{"formula": "cubic GaAs", "case": "Sr_Ga, charge -1, Sr relaxed off the site", "xc": "PBEsol (partly with r²SCAN force constants) + T-matrix", "remark": "not checked against measurements; the defect's scattering is probably a little low; a weak resonance can come from the cell's size; from a small supercell, whose images affect the defect strongly; rough, as an atom is too loosely held to be harmonic", "phonon-scattering resonance frequency f_res [THz]": 0.90}
{"formula": "monoclinic HfO2", "sg": "P2_1/c, no. 14", "case": "(H_i + H_i) complex, charge -1, spin 1/2, about Ci symmetry", "xc": "r²SCAN on HSE06 geometries", "remark": "this charge is never the stable one", "total hydrogen spin population [electrons]": 0.40, "total hafnium spin population [electrons]": 0.38, "total oxygen spin population [electrons]": 0.22}
{"formula": "hafnon (HfSiO4)", "case": "V_O, charge -3, spin 1/2, about Cs symmetry, nucleus: Hf with 8 O at 2.09 to 2.38 Å, 5.79 Å from the atom with the most spin", "xc": "r²SCAN on HSE06 geometries", "remark": "the state is in doubt", "net unpaired spin inside the atomic Voronoi polyhedron [electrons]": 0.015}
{"formula": "damiaoite (PtIn2)", "xc": "HSE06", "remark": "not checked against measurements", "G/A (ballistic) across (001) [×10¹⁵ S/m²]": 0.806, "G/A (ballistic) across (110) [×10¹⁵ S/m²]": 0.772, "G/A (ballistic) across (111) [×10¹⁵ S/m²]": 0.812, "ballistic conductance per area, mean over all planes [×10¹⁵ S/m²]": 0.796}
{"formula": "loss of one Cl atom from adsorbed SiCl3N(CH3)2 to the Ni/Si-terminated NiSi(111) surface, leaving SiCl2N(CH3)2* and Cl*", "xc": "harmonic transition-state theory on RPBE//rev-vdW-DF2", "remark": "the saddle is mainly another motion than the bond's breaking; the reactant is unbound in this method, so this means little", "base-10 logarithm of the forward reaction rate constant in s⁻¹ at 200 °C": 7.5, "base-10 logarithm of the forward reaction rate constant in s⁻¹ at 300 °C": 8.4, "base-10 logarithm of the forward reaction rate constant in s⁻¹ at 400 °C": 9.0}
{"formula": "RuAl", "sg": "Pm-3m", "case": "free-standing 1.12 nm thick (111) film, 13 atomic layers, both faces Al-terminated, 300 K, current along [10-1]", "xc": "RPBE on rescaled r²SCAN geometries", "remark": "not checked against measurements", "G_ball/W (ΔEF = -0.2 eV) [G₀/nm]": 12.4, "G_ball/W (ΔEF = -0.1 eV) [G₀/nm]": 11.2, "G_ball/W (ΔEF = +0.1 eV) [G₀/nm]": 8.69, "G_ball/W (ΔEF = +0.2 eV) [G₀/nm]": 7.42}
{"formula": "cristobalite-like GeSe2", "sg": "I-42d", "case": "interstitial Cl", "xc": "r²SCAN+rVV10 with HSE06 band edges", "remark": "a lower state may be missing", "zero-phonon line for hole capture in charge state -1 [eV]": 1.27, "reorganization energy for hole capture by the q = -1 defect [eV]": 0.72, "free-to-bound emission linewidth at 300 K (hole capture in charge state -1) [eV]": 0.46}
{"formula": "δ-ZnCl2(100)", "case": "reaction Zn* + 2 Cl* + CO(g) → Zn vacancy + ZnCl2(CO)(g) at a top Zn atom (originally bonded to 4 Cl), 1.82 nm² cell", "xc": "rev-vdW-DF2//r²SCAN+rVV10", "remark": "not checked against measurements", "ΔE_overall per atom removed [eV]": 2.09}
{"formula": "H-passivated Si(110) (one H per top Si atom) in which 4.8 H/nm² have been swapped for Cl", "case": "reaction H(surface) + 1/2 Cl2(g) → Cl(surface) + 1/2 H2(g), 1.25 nm² cell", "xc": "RPBE//r²SCAN+rVV10", "remark": "r2SCAN+rVV10 missed its lab check on metals", "average ΔE of reaction over the coverage range from zero to the present coverage [eV]": -1.40}
{"formula": "phosphorus-doped oxide (PSG) with 1 P per 8 Si (Si32P4O74 cell)", "case": "one CO molecule, at one cell's lowest site, centred 3.23 Å from the nearest atom of the undisturbed glass, closest contact C to O 3.14 Å", "xc": "r²SCAN+rVV10", "remark": "not checked against measurements; the glass is a bond-switching model", "energy of solution from the gas phase (negative if energetically favourable) [eV]": -0.37, "change in zero-point energy on dissolution [eV]": 0.02}
{"formula": "gas-phase reaction Lu(NEt2)3 → Lu(NEt2)2 + NEt2", "xc": "a collision-limit estimate on ωB97M(2)//PBE0-D3(BJ)", "remark": "not checked against measurements", "common logarithm of an upper bound on the high-pressure-limit rate constant in s⁻¹ at 200 °C": -18.4, "common logarithm of an upper bound on the high-pressure-limit rate constant in s⁻¹ at 300 °C": -11.6, "common logarithm of an upper bound on the high-pressure-limit rate constant in s⁻¹ at 400 °C": -6.8}
{"formula": "Se vacancy with added O near the interface of amorphous HfO2 on monolayer WSe2", "case": "1.6 Å into the monolayer WSe2 from interface 1", "xc": "r²SCAN+rVV10", "remark": "one site in one model; not checked against measurements", "passivation reaction energy (negative if exothermic) exchanging atoms with O2 molecules (Fermi level at mid-gap of monolayer WSe2) [eV]": -4.66, "passivation reaction energy (negative if exothermic) from H2O, releasing H2 (Fermi level at mid-gap of monolayer WSe2) [eV]": -2.18}